Simulation summary

| crystal | system | functional | mean bond length from Co to the ligand's amine N [Å] | mean bond length from Co to hydroxide [Å] | mean bond length from Co to water [Å] | number of hydrogen bonds donated to the outer waters | number of hydrogen bonds accepted from the outer waters |
|---|---|---|---|---|---|---|---|
| [Co(C2H8N2)(OH)(H2O)3]2+ cation in aqueous media | octahedral, singlet, ligand bound by 2 amine N; ligand, in any protonation state: ethylenediamine | B3LYP-D4/C-PCM with 12 explicit outer waters | 1.935 | 1.879 | 1.975 | 9 | 3 |